When orthorhombic ordered Sc<sub>0.25</sub>In<sub>0.25</sub>Al<sub>0.25</sub>Ga<sub>0.25</sub>N [Imma] (+1.6% (010) biaxial strain, out-of-plane dimension fixed) is calculated with PET-OMat-S (machine-learned potential), the strain energy per atom is 7.895 meV/atom and the mean in-plane normal stress in the tension-positive convention is 7.177 GPa.

We ran MACE-MPA-0 (machine-learned potential) on monoclinic Ge2 Hf1 O8 Si1 [C2] and found that its V/N is 18.1 Å³/atom.

We ran DFT (PBEsol) on tetragonal Cu3 Mg1 Pd1 V3 [P4mm] ((001) in-plane biaxial strain of +1.2%) and found that its out-of-plane strain normal to (001) is -1.649 %.

We ran PET-OMat-S (machine-learned potential) on trigonal Al1 N6 Nb4 Zr1 [P3m1] and found that its E<sub>form</sub> is -1.09 eV per atom.